Simulation summary

| compound | system | method | remark | result |
|---|---|---|---|---|
| GaAs (space group F-43m) doped with 6.9×10²⁰ cm⁻³ S occupying 3.12% of the As sublattice | without spin-orbit coupling, periodic arrangement of neutral dopant atoms, undoped bulk r2SCAN cell dimensions | r2SCAN meta-GGA | not checked against measurements | conduction band energy at the L point with respect to the CBM in the pristine host 0.409 eV; L-valley energy relative to the conduction band edge (doped minus undoped) 0.096 eV |
| GaAs (space group F-43m) doped with 8.1×10²⁰ cm⁻³ Si occupying 3.7% of the As sublattice | without spin-orbit coupling, periodic arrangement of neutral dopant atoms, undoped bulk r2SCAN cell dimensions | TASK on r²SCAN geometries | not checked against measurements | conduction band energy at the L point with respect to the CBM in the pristine host 0.337 eV; L-valley energy relative to the conduction band edge (doped minus undoped) -0.024 eV |
| GaAs (space group F-43m) doped with 3.4×10²⁰ cm⁻³ O occupying 1.56% of the As sublattice | without spin-orbit coupling, periodic arrangement of neutral dopant atoms, undoped bulk r2SCAN cell dimensions | TASK on r²SCAN geometries | not checked against measurements | conduction band energy at the L point with respect to the CBM in the pristine host 0.338 eV |
| SiGe (space group F-43m) doped with 7.3×10²⁰ cm⁻³ P occupying 3.12% of the Ge sublattice | atomically ordered alloy, neutral dopants on a regular lattice, r2SCAN cell of the dopant-free crystal, SOC off | HSE06 on r²SCAN geometries | not checked against measurements | conduction band energy at the L point with respect to the CBM in the pristine host 0.427 eV; L-valley energy relative to the conduction band edge (doped minus undoped) 0.011 eV |